Computed values

Formula, Case, Theory, Remark, Result
a-InGaZnO4, "O atom (bonded to 2 Ga and 1 Zn; 2.74 Å from the defect) at an O vacancy holding one H (charge -1; as H on metal; the missing O was bonded to 1 In and 2 Ga; nearest metals Ga at 1.5 Å, Zn at 1.6 Å, Zn at 2.3 Å, Ga at 2.5 Å and Ga at 3.0 Å)", r2SCAN meta-GGA, "not checked against measurements; a learned potential made the glass; metals trap two of the electrons, and in HSE06 such forms are almost never as stable as charge +1; without the cell's charged background, about 0.2 eV higher per unit of positive charge; with the core hole its sign may differ", initial-state O 1s binding energy relative to the average for oxygen in the defect-free film -0.43 eV; initial-state chemical shift of the O 1s XPS binding energy from the same atom's defect-free value -0.12 eV
amorphous In-Ga-Zn oxide (In:Ga:Zn = 3:1:2), "O atom (neighbours Zn at 1.94 Å (which has 5 O), In at 2.00 Å (5 O), In at 2.08 Å (5 O); 3.76 Å from the defect) at interstitial H (charge -1; as H on metal; nearest metals In at 1.7 Å, Zn at 2.4 Å, Zn at 2.4 Å, Zn at 2.5 Å and In at 2.8 Å)", r2SCAN meta-GGA, "not checked against measurements; a learned potential made the glass; usually not the lowest form at this charge; without the cell's charged background, about 0.2 eV higher per unit of positive charge; with the core hole its sign may differ", initial-state O 1s binding energy relative to the average for oxygen in the defect-free film -0.83 eV; initial-state chemical shift of the O 1s XPS binding energy from the same atom's defect-free value -0.67 eV
amorphous phase of In-Ga-Zn-O with 3:1:1 cation stoichiometry, "O atom (bonded to 3 In and 1 Zn; 2.77 Å from the defect) at an O vacancy holding two H (charge 0; as two H on metals; the missing O was bonded to 2 In and 2 Zn; nearest metals Zn at 1.9 Å, In at 2.2 Å, Zn at 2.5 Å, In at 2.5 Å and Zn at 3.0 Å)", r2SCAN meta-GGA, not checked against measurements; a learned potential made the glass; with the core hole its sign may differ, initial-state O 1s binding energy relative to the average for oxygen in the defect-free film 0.22 eV; initial-state chemical shift of the O 1s XPS binding energy from the same atom's defect-free value 0.10 eV
amorphous oxide of In and Ga in the atomic ratio 2:1, "O atom (of a hydroxyl; neighbours In at 2.20 Å (which has 5 O), In at 2.23 Å (6 O), In at 2.25 Å (6 O); H at 1.012 Å; 1.01 Å from the defect) at an O vacancy holding two H (charge +2; as one H on metal and a hydroxyl; the missing O was bonded to 4 In; nearest metals In at 2.1 Å, In at 2.2 Å, In at 2.3 Å, In at 2.6 Å and In at 3.6 Å)", r2SCAN meta-GGA, "not checked against measurements; a learned potential made the glass; without the cell's charged background, about 0.2 eV higher per unit of positive charge; with the core hole its sign may differ", initial-state O 1s binding energy relative to the average for oxygen in the defect-free film 0.93 eV; initial-state chemical shift of the O 1s XPS binding energy from the same atom's defect-free value 1.74 eV
amorphous phase of In-Ga-Zn-O with 2:1:2 cation stoichiometry, "O atom (bonded to 3 In and 1 Zn; 2.68 Å from the defect) at interstitial H (charge -1; as H on metal; nearest metals In at 1.9 Å, In at 2.0 Å, Zn at 3.1 Å, Zn at 3.2 Å and In at 3.3 Å)", r2SCAN meta-GGA, "not checked against measurements; a learned potential made the glass; the structure isn't a minimum in HSE06; usually not the lowest form at this charge; without the cell's charged background, about 0.2 eV higher per unit of positive charge; with the core hole its sign may differ", initial-state O 1s binding energy relative to the average for oxygen in the defect-free film -0.11 eV; initial-state chemical shift of the O 1s XPS binding energy from the same atom's defect-free value -0.03 eV
amorphous HfO2/amorphous InGaZnO4 heterostructure, model's only O atom bonded to two Hf and two In in the amorphous HfO2 in a stack, PBEsol on HSE06 geometries, atoms' shifts narrowly missed their lab check; one small model of the interface; the band offset between the layers probably has the wrong sign, initial-state O 1s core-level shift relative to the mean line inside amorphous InGaZnO4 -0.12 eV
amorphous phase of In-Ga-Zn-O with 5:1:6 cation stoichiometry, "O atom (bonded to 1 In and 2 Zn; 3.87 Å from the defect) at interstitial H (charge +1; as a hydroxyl; nearest metals Zn at 2.2 Å, Zn at 2.3 Å, Zn at 2.4 Å, In at 2.8 Å and In at 2.9 Å)", r2SCAN meta-GGA, "not checked against measurements; a learned potential made the glass; without the cell's charged background, about 0.2 eV higher per unit of positive charge; with the core hole its sign may differ", initial-state O 1s binding energy relative to the average for oxygen in the defect-free film 0.19 eV; initial-state chemical shift of the O 1s XPS binding energy from the same atom's defect-free value 0.13 eV
amorphous phase of In-Ga-Zn-O with 1:1:2 cation stoichiometry, "O atom (bonded to 1 In and 2 Zn; to 1 In and 3 Zn without the defect; 2.95 Å from the defect) at an O vacancy (charge 0; the missing O was bonded to 2 In and 1 Ga; nearest metals In at 2.0 Å, In at 2.4 Å, Ga at 2.6 Å, Zn at 3.1 Å and In at 3.8 Å)", r2SCAN meta-GGA, not checked against measurements; a learned potential made the glass; with the core hole its sign may differ, initial-state O 1s binding energy relative to the average for oxygen in the defect-free film -0.22 eV; initial-state chemical shift of the O 1s XPS binding energy from the same atom's defect-free value -0.52 eV
amorphous phase of In-Ga-Zn-O with 1:3:6 cation stoichiometry, "O atom (bonded to 1 In and 3 Zn; 2.80 Å from the defect) at interstitial H (charge -1; as a hydroxyl; nearest metals Zn at 2.5 Å, Zn at 2.5 Å, Zn at 2.6 Å, Zn at 2.8 Å and Zn at 3.0 Å)", r2SCAN meta-GGA, "not checked against measurements; a learned potential made the glass; it may ionize in a larger cell; metals trap two of the electrons, and in HSE06 such forms are almost never as stable as charge +1; without the cell's charged background, about 0.2 eV higher per unit of positive charge; with the core hole its sign may differ", initial-state O 1s binding energy relative to the average for oxygen in the defect-free film -0.28 eV; initial-state chemical shift of the O 1s XPS binding energy from the same atom's defect-free value -0.31 eV
amorphous phase of In-Ga-Zn-O with 2:1:1 cation stoichiometry, "O atom (bonded to 2 In and 1 Ga; 2.96 Å from the defect) at an O vacancy (charge 0; the missing O was bonded to 3 In and 1 Ga; nearest metals In at 1.8 Å, Ga at 1.9 Å, In at 2.6 Å, In at 3.4 Å and In at 3.6 Å)", r2SCAN meta-GGA, not checked against measurements; a learned potential made the glass; with the core hole its sign may differ, initial-state O 1s binding energy relative to the average for oxygen in the defect-free film 0.44 eV; initial-state chemical shift of the O 1s XPS binding energy from the same atom's defect-free value 0.44 eV
amorphous In-Zn oxide (In:Zn = 1:3), "O atom (bonded to 2 In and 2 Zn; 2.71 Å from the defect) at an O vacancy (charge 0; the missing O was bonded to 2 In and 2 Zn; nearest metals Zn at 1.6 Å, In at 2.0 Å, Zn at 2.2 Å, In at 2.6 Å and Zn at 2.7 Å)", r2SCAN meta-GGA, not checked against measurements; a learned potential made the glass; it may ionize in a larger cell; with the core hole its sign may differ, initial-state O 1s binding energy relative to the average for oxygen in the defect-free film 0.21 eV; initial-state chemical shift of the O 1s XPS binding energy from the same atom's defect-free value 0.13 eV
amorphous In-Ga oxide (In:Ga = 3:1), "O atom (bonded to 4 In; 3.39 Å from the defect) at interstitial H (charge -1; as a hydroxyl; nearest metals In at 2.6 Å, In at 2.6 Å, In at 2.6 Å, In at 2.8 Å and In at 3.1 Å)", r2SCAN meta-GGA, "not checked against measurements; a learned potential made the glass; it may ionize in a larger cell; metals trap two of the electrons, and in HSE06 such forms are almost never as stable as charge +1; includes a lasting rearrangement of the glass; without the cell's charged background, about 0.2 eV higher per unit of positive charge; with the core hole its sign may differ", initial-state O 1s binding energy relative to the average for oxygen in the defect-free film -0.34 eV; initial-state chemical shift of the O 1s XPS binding energy from the same atom's defect-free value -0.12 eV